{"formula": "MnSTe", "sg": "F-43m", "xc": "HSE06", "atomic volume [Å3/atom]": 18.6}
{"formula": "Cu2SnTe3", "sg": "Cmc21", "case": "under biaxial strain of +2% in the (001) plane", "xc": "MACE-MPA-0 (machine-learned potential)", "atomic volume [Å3/atom]": 30.3}
{"formula": "WIrCu4", "sg": "F-43m", "xc": "PET-OMAD-S (machine-learned potential)", "atomic volume [Å3/atom]": 12.1}
{"formula": "C7Br9N", "sg": "Fdd2", "xc": "rVV10", "atomic volume [Å3/atom]": 22.6}